Computed values

N incorporated on the P sublattice neighboring a P monovacancy (N(P)–V(P)) in zinc-blende gallium phosphide (#216) (charge 0, spin 1/2, about C1 symmetry, nucleus: P with 4 Ga at 2.35 to 2.45 Å, 2.45 Å from the atom with the most spin) was studied in HSE06 (remark: this charge is never the stable one; the isotropic part lacks core polarization), where its ³¹P isotropic hyperfine interaction a_iso equals 154 MHz and its b(³¹P) (A∥ = a + 2b) equals 18.0 MHz.